zircon (ZrSiO4), point defect V_Zr, μ_tot(q = -2) = 0 μB, μ_tot(q = -3) = 1 μB | DFT-HSE06 (remark: one charge is never the lowest (negative U)) | transition level above valence band (-2/-3): 2.29 eV | transition level below conduction band (-2/-3): 4.17 eV
ordered Ga0.125Al0.875N [Cm], point defect Se_N, ordered alloy, site 4b, coordination 3 Al + 1 Ga, mean host bond length 1.90 Å | DD-RSH-CAM (remark: a lower state may be missing; this method missed its lab check) | transition level above valence band (+1/0): 5.52 eV | transition level below conduction band (+1/0): 0.47 eV | transition level above valence band (0/-1): 5.87 eV | transition level below conduction band (0/-1): 0.12 eV
wurtzite GaN [P63mc], Sc on Ga's site next to a vacancy of N, in its lowest form at each charge | DFT-r2SCAN (remark: not checked against measurements) | transition level above valence band (+1/0): 2.06 eV | pressure coefficient of the transition level's height above the valence band (+1/0): -4 meV/GPa | pressure coefficient of the transition level's depth below the conduction band (+1/0): 40 meV/GPa
cubic Y2O3 [Ia-3], Ge on Y's site next to N on O's site, in its lowest form at each charge | DFT-HSE06 (remark: not checked against measurements) | transition level above valence band (+1/0): 2.10 eV | pressure coefficient of the transition level's height above the valence band (+1/0): -7 meV/GPa | pressure coefficient of the transition level's depth below the conduction band (+1/0): 36 meV/GPa
HfO2 [Pca21], Sr on Hf's site, net spin 1 μB at charge +1 and 0 μB at charge 0 | DFT-HSE06 (remark: the same atoms are lower as another defect) | transition level above valence band (+1/0): 0.72 eV | transition level below conduction band (+1/0): 5.37 eV
single Rh impurity atom in glassy SiOₓ with x = 1.5, averaged over the lowest-energy site in each cell | DD-PBE0 on r2SCAN geometries (remark: not checked against measurements; the glass is a bond-switching model) | transition level above valence band (+1/0): 2.95 eV | transition level above valence band (0/-1): 3.08 eV
hexagonal MoTe2, point defect Al_i | r2SCAN+rVV10 with HSE06 band edges (remark: a lower state may be missing) | transition level above valence band (+1/-1): 0.62 eV | transition level below conduction band (+1/-1): 0.57 eV
ordered Mg0.5Zn0.5Se [P-4m2], point defect Sb_Zn, atomically ordered alloy | DD-RSH-CAM | transition level above valence band (0/-1): 2.99 eV | transition level below conduction band (0/-1): 0.76 eV
MgAl2O4 spinel [Fd-3m], Sb on Al's site | G0W0 from r2SCAN + r2SCAN relaxation energies (remark: an unsure finite-size correction; the host's gap may be too narrow; not converged with the cell's size; not checked against measurements) | transition level above valence band (+2/0): 4.87 eV
HfZrO4 [P21], Re on Zr's site, an ordered alloy | DFT-HSE06 (remark: spin-orbit coupling matters here, and is left out; less sure for a partly filled d or f shell; an unsure finite-size correction; a charge may not be stable; the host's gap may be too narrow) | transition level above valence band (-4/-5): 4.96 eV | transition level below conduction band (-4/-5): 0.78 eV
stibnite Sb2S3 [Pnma], point defect Ca_Sb, 4c Wyckoff site, 6 S neighbors, mean distance 2.84 Å | r2SCAN+rVV10 with HSE06 band edges (remark: a lower state may be missing; this method missed its lab check) | transition level above valence band (+1/-1): 0.48 eV | transition level below conduction band (+1/-1): 1.34 eV
ordered ZnSe0.25S0.75 [P-43m], point defect Ga_Zn, atomically ordered alloy | DD-RSH-CAM (remark: this method missed its lab check) | transition level above valence band (+1/-1): 3.37 eV | transition level below conduction band (+1/-1): 0.33 eV
InAlP2 [P-4m2], Ta on Al's site | r2SCAN with HSE06 band edges (remark: spin-orbit coupling matters here, and is left out; less sure for a partly filled d or f shell; a charge may not be stable) | transition level above valence band (0/-1): 2.24 eV | transition level below conduction band (0/-1): 0.03 eV
wurtzite ZnO [P63mc], Mg on Zn's site next to a vacancy of O, net spin 0 μB at charge +2 and 1 μB at charge +1 | DFT-HSE06 (remark: one charge is never the lowest (negative U); the pair isn't bound at some charges) | transition level above valence band (+2/+1): 2.05 eV | transition level below conduction band (+2/+1): 0.49 eV
Al7BN8 [Cm], interstitial Mo, an ordered alloy | DD-RSH-CAM (remark: a lower state may be missing; less sure for a partly filled d or f shell; a charge may not be stable; the carriers may be the host's own; this method missed its lab check) | transition level above valence band (-1/-2): 5.07 eV | transition level below conduction band (-1/-2): 0.82 eV | transition level above valence band (-2/-3): 5.26 eV | transition level below conduction band (-2/-3): 0.63 eV
hexagonal La2O3, point defect Fe_La | DFT-HSE06 (remark: less sure for a partly filled d or f shell; r2SCAN misplaces the host's 4f levels; a charge may not be stable; the host's gap may be too narrow; this method missed its lab check) | transition level above valence band (-2/-3): 5.14 eV | transition level below conduction band (-2/-3): 0.09 eV
β-Ga2O3 [C2/m], Ge on Ga's site next to N on O's site, in its lowest form at each charge | DD-r2SCAN (remark: its two charges lie on unlike sites or axes; not checked against measurements) | transition level above valence band (+1/0): 2.61 eV | pressure coefficient of the transition level's height above the valence band (+1/0): 0 meV/GPa | pressure coefficient of the transition level's depth below the conduction band (+1/0): 45 meV/GPa
one excess Sn atom in hydrogenated a-SiCN at 21 at.% H, averaged over the lowest-energy site in each cell | DD-PBE0 on r2SCAN geometries (remark: not checked against measurements; the glass is a bond-switching model; the guest binds to a flaw of the glass in some cells) | transition level above valence band (+2/0): 1.85 eV
ZB GaAs, (V_Ga–Si_Ga) defect complex, most favourable atomic arrangement for each defect charge | DFT-HSE06 | transition level above valence band (-1/-2): 0.52 eV | pressure coefficient of the transition level's height above the valence band (-1/-2): -8 meV/GPa | pressure coefficient of the transition level's depth below the conduction band (-1/-2): 125 meV/GPa
beta-Si3N4, (Si_N–Al_Si) defect complex, N site with Si coordination number 3 and average bond distance 1.74 Å, supercell moment 1 μB for charge -1, 0 μB for charge -2 | HISS (remark: one charge is never the lowest (negative U); the pair isn't bound at some charges; this method missed its lab check) | transition level above valence band (-1/-2): 4.08 eV | transition level below conduction band (-1/-2): 2.54 eV
As2Se3 [C2/m], point defect Pd_i | r2SCAN+rVV10 with HSE06 band edges (remark: a lower state may be missing; less sure for a partly filled d or f shell; a charge may not be stable; this method missed its lab check) | transition level above valence band (+2/0): 0.26 eV | transition level below conduction band (+2/0): 0.80 eV
B1 PbS, point defect In_Pb | DD-RSH-CAM + a hydrogenic model with r2SCAN's band mass (remark: spin-orbit coupling matters here, and is left out; this method missed its lab check) | transition level above valence band (+1/0): 0.59 eV | transition level below conduction band (+1/0): 0.00 eV
anatase (TiO2), point defect Ni_Ti, μ_tot(q = -1) = 1 μB, μ_tot(q = -2) = 2 μB | DFT-HSE06 | transition level above valence band (-1/-2): 1.56 eV | transition level below conduction band (-1/-2): 2.12 eV
alpha-Al2O3, (Y_Al–La_Al) defect complex, most favourable atomic arrangement for each defect charge | DD-r2SCAN (remark: not checked against measurements) | transition level above valence band (+2/+1): 1.43 eV | pressure coefficient of the transition level's height above the valence band (+2/+1): -10 meV/GPa | pressure coefficient of the transition level's depth below the conduction band (+2/+1): 61 meV/GPa